Simulation summary

Formula, Symmetry, Method, ΔH_f [eV per atom]
Bi4SiS4, Cc, DFT (PBEsol), -0.23